As measured, unstrained MgTe (β, wurtzite, P63mc) has a band gap of 3.49 eV (direct). According to HSE06 hybrid DFT, wurtzite MgTe (P63mc) (+1% biaxial strain in the (0001) plane, other dimensions held) has a calculated minimum vertical band gap of 3.008 eV.
At the DFT (PBE) level, Pb2ZnS2Te (I4mm, tetragonal) (under 1.5 GPa pressure) shows a density of electronic states g(E) within roughly 0.2 eV on either side of the Fermi level of 0.207 states/eV per atom.